Simulation summary

Compound  measured  Functional  Remark  Result
RuSb on top of H-terminated diamond(111)  -  r2SCAN with HSE06 band edges  this method failed its lab check  n-type barrier height 4.77 eV; p-type barrier height 0.52 eV
largely disordered LuZr in contact with a-HfO2, interfacial oxygen 7 nm⁻²  -  r2SCAN  a learned potential made the glass  metal work function after separation from the dielectric 3.331 eV
tetragonal cadmium germanium arsenide (110) on top of tetragonal magnesium silicon arsenide (110)  -  r2SCAN+rVV10  this method missed its lab check  VBO (CdGeAs2 relative to MgSiAs2) 0.53 eV; CBO (CdGeAs2 relative to MgSiAs2) -0.79 eV
a-BO0.33N0.78 on a gallium nitride substrate  -  dielectric-dependent PBE0  a learned potential made the glass  calculated insulator band gap 6.172 eV
platinum on top of aluminum antimonide (110)  Pt on AlSb: Schottky barrier for holes = 0.58 eV (p-type)  r2SCAN with HSE06 band edges  this method failed a lab check: a barrier's change between two contacts on one III–V crystal; this method failed a lab check: a barrier's change between two nitrides or other such compounds on Si or Ge  n-type barrier height 1.05 eV; p-type barrier height 0.53 eV
Pnma Sb2Se3(100) on Pnma LaScO3(001)  -  r2SCAN+rVV10  -  ideal work of separation 0.60 J m⁻²; minimum distance across the interface d_min 2.14 Å; interface dipole 0.52 eV
lanthanum on top of O-terminated diamond(100)  -  r2SCAN  -  specific interface energy γi -6.48 J m⁻²
hexagonal nickel arsenide (10-10)/cubic lead sulfide (110)  -  r2SCAN+rVV10 with HSE06 band edges  this method failed a lab check: a barrier's change between two metals on one substrate  p-type barrier height 0.39 eV
gadolinium monosilicide on top of silicon(100), with segregated S  -  r2SCAN  -  specific interface energy γi 0.42 J m⁻²
trigonal Hf2N2S(0001) covered by hexagonal vanadium diboride (10-12)  -  r2SCAN+rVV10  this method failed a lab check: work of separation  ideal work of separation 2.48 J m⁻²
I-42d CuInS2(101) on I-42d ZnSnP2(101), fit 2  -  r2SCAN+rVV10  -  work of separation W_sep 1.13 J m⁻²; closest atomic contact across the interface 2.19 Å; interface dipole 0.20 eV
tetragonal lanthanum copper oxysulfide (102) covered by cubic silicon(100)  -  r2SCAN+rVV10  -  ideal work of separation 1.72 J m⁻²; minimum distance across the interface d_min 1.74 Å; interface dipole 2.13 eV
cubic lutetium oxide (110) on top of cubic hafnium oxide (110)  -  r2SCAN+rVV10 with HSE06 band edges  -  VBO (Lu2O3 relative to HfO2) -0.40 eV; CBO (Lu2O3 relative to HfO2) -0.11 eV
ferroelectric orthorhombic zirconia(100) covered by hexagonal hafnium(10-10)  -  r2SCAN+rVV10  -  minimum distance across the interface d_min 2.10 Å; interface dipole -0.29 eV
orthorhombic SrCaSn(001) covered by rock-salt neodymium monosulfide (100)  -  r2SCAN+rVV10  this method failed a lab check: work of separation  ideal work of separation 0.81 J m⁻²
cubic cobalt disilicide (111) covered by cubic carbon(111)  -  r2SCAN+rVV10  this method missed its lab check  film's out-of-plane static permittivity 5.92